We ran r2SCAN on a Zn atom (neighbours O at 1.94, 1.98, 2.14 and 2.19 Å; nearest metal Ga at 2.70 Å; 6.2 Å from the defect) at an O vacancy holding one H (charge 0; as H on metal; the missing O was bonded to 1 In, 2 Ga and 1 Zn; nearest metals Ga at 1.8 Å, Zn at 2.1 Å, In at 2.3 Å, Ga at 2.4 Å and In at 3.3 Å) in a-InGaZnO4 (remark: not checked against measurements; a learned potential made the glass; it may ionize in a larger cell; the isotropic part lacks core polarization; this form is never the stable one in HSE06) and found that its isotropic ⁶⁷Zn hyperfine coupling is 141 MHz, its principal ⁶⁷Zn hyperfine value (smallest in size) is 134 MHz, its principal ⁶⁷Zn hyperfine value (middle in size) is 137 MHz and its principal ⁶⁷Zn hyperfine value (largest in size) is 154 MHz.

We ran r2SCAN on a Zn atom (neighbours O at 1.87, 1.93 and 1.93 Å; nearest metal Ga at 3.13 Å; 2.02 Å from the defect) at an O vacancy with two H 2.4 and 2.7 Å away (charge +1; as H2; the missing O was bonded to 1 In, 1 Ga and 1 Zn; the metals nearest to the vacant site are Ga at 2.0 Å, Zn at 2.0 Å, In at 2.9 Å, Ga at 3.1 Å and Ga at 3.2 Å) in amorphous InGaZnO_x (In/Ga/Zn molar ratio 1/2/1) (remark: not checked against measurements; a learned potential made the glass; the isotropic part lacks core polarization; this form is never the stable one in HSE06) and found that its isotropic ⁶⁷Zn hyperfine coupling is 81.5 MHz, its principal ⁶⁷Zn hyperfine value (smallest in size) is 74.3 MHz, its principal ⁶⁷Zn hyperfine value (middle in size) is 76.9 MHz and its principal ⁶⁷Zn hyperfine value (largest in size) is 93.2 MHz.

When a Zn atom (neighbours O at 1.94, 1.95 and 1.96 Å; nearest metal Zn at 2.51 Å; 2.25 Å from the defect) with the most spin in its sphere at an O vacancy holding one H (charge 0; as H on metal; the missing O was bonded to 5 Zn; nearest metals Zn at 2.0 Å, Zn at 2.2 Å, Zn at 2.2 Å, Zn at 2.4 Å and Zn at 2.5 Å) in Ga-Zn-O in the amorphous phase (Ga:Zn at. ratio 1:5) is calculated with r2SCAN (remark: not checked against measurements; a learned potential made the glass; it may ionize in a larger cell; the isotropic part lacks core polarization; this form is never the stable one in HSE06), the isotropic ⁶⁷Zn hyperfine coupling is 308 MHz, the principal ⁶⁷Zn hyperfine value (smallest in size) is 296 MHz, the principal ⁶⁷Zn hyperfine value (middle in size) is 299 MHz and the principal ⁶⁷Zn hyperfine value (largest in size) is 327 MHz.

We ran HSE06 on r2SCAN geometries on a Zn atom (neighbours O at 1.95, 1.96 and 1.98 Å; nearest metal Zn at 2.64 Å; 2.03 Å from the defect) at an O vacancy holding one H (charge 0; as H on metal; the missing O was bonded to 1 In and 3 Zn; nearest metals Zn at 2.0 Å, Zn at 2.3 Å, Zn at 2.3 Å, In at 2.4 Å and Zn at 2.7 Å) in In-Zn-O in the amorphous phase (In:Zn at. ratio 1:2) (remark: not checked against measurements; a learned potential made the glass; it may ionize in a larger cell; the isotropic part lacks core polarization; this form is never the stable one in HSE06) and found that its isotropic ⁶⁷Zn hyperfine coupling is 232 MHz, its principal ⁶⁷Zn hyperfine value (smallest in size) is 220 MHz, its principal ⁶⁷Zn hyperfine value (middle in size) is 224 MHz and its principal ⁶⁷Zn hyperfine value (largest in size) is 253 MHz.

We ran LAK on r2SCAN geometries on a Zn atom (neighbours O at 1.87, 2.00 and 2.01 Å; nearest metal In at 2.86 Å; 2.04 Å from the defect) at an O vacancy with one H 3.3 Å away (charge 0; as H on metal; the missing O was bonded to 4 Zn; the metals nearest to the vacant site are In at 1.8 Å, Zn at 2.0 Å, Zn at 2.1 Å, In at 2.5 Å and Zn at 3.4 Å) in In-Zn-O in the amorphous phase (In:Zn at. ratio 1:5) (remark: not checked against measurements; a learned potential made the glass; it may ionize in a larger cell; the isotropic part lacks core polarization; this form is never the stable one in HSE06) and found that its isotropic ⁶⁷Zn hyperfine coupling is 207 MHz, its principal ⁶⁷Zn hyperfine value (smallest in size) is 197 MHz, its principal ⁶⁷Zn hyperfine value (middle in size) is 198 MHz and its principal ⁶⁷Zn hyperfine value (largest in size) is 227 MHz.

We ran r2SCAN on a Zn atom (neighbours O at 1.93, 1.95, 2.02, 2.25 and 2.32 Å; nearest metal Ga at 2.99 Å; 5.19 Å from the defect) at an O vacancy holding one H (charge 0; as H on metal; the missing O was bonded to 2 Ga and 2 Zn; nearest metals Ga at 1.8 Å, Ga at 2.1 Å, Zn at 2.5 Å, Zn at 2.9 Å and Zn at 2.9 Å) in amorphous InGaZnO_x (In/Ga/Zn molar ratio 1/3/6) (remark: not checked against measurements; a learned potential made the glass; the isotropic part lacks core polarization; this form is never the stable one in HSE06) and found that its isotropic ⁶⁷Zn hyperfine coupling is 16.2 MHz, its principal ⁶⁷Zn hyperfine value (smallest in size) is 15.4 MHz, its principal ⁶⁷Zn hyperfine value (middle in size) is 15.7 MHz and its principal ⁶⁷Zn hyperfine value (largest in size) is 17.6 MHz.

When a Zn atom (neighbours O at 1.94, 1.95, 1.99 and 2.00 Å; nearest metal Zn at 2.78 Å; 6.76 Å from the defect) at an O vacancy holding one H (charge 0; as H on metal; the missing O was bonded to 2 In and 2 Zn; nearest metals Zn at 1.8 Å, Zn at 2.1 Å, In at 2.5 Å, In at 2.8 Å and In at 3.1 Å) in In-Zn-O in the amorphous phase (In:Zn at. ratio 2:1) is calculated with LAK on r2SCAN geometries (remark: not checked against measurements; a learned potential made the glass; it may ionize in a larger cell; the isotropic part lacks core polarization; this form is never the stable one in HSE06), the isotropic ⁶⁷Zn hyperfine coupling is 20.7 MHz, the principal ⁶⁷Zn hyperfine value (smallest in size) is 19.1 MHz, the principal ⁶⁷Zn hyperfine value (middle in size) is 19.6 MHz and the principal ⁶⁷Zn hyperfine value (largest in size) is 23.3 MHz.